Computed values

Ac1 Ca1 O6 Re1 (P312, trigonal) was studied in r²SCAN, where its volume equals 15 Å³ per atom.